[HSE06] (010) HgSn5Se6 surface [C2/m], 12.5 Å thick film: computed smallest direct gap = 0.930 eV
[HISS] (001) TiCaF6 surface [Fm-3m], 16.5 Å thick film: computed smallest direct gap = 7.986 eV
[r2SCAN] Ca4N2BrI [R-3m]: computed smallest direct gap = 2.810 eV
[optB88-vdW] (010) ordered Mg0.2Cd0.4Hg0.4Te surface [Imm2], 9.2 Å thick film: computed smallest direct gap = 1.286 eV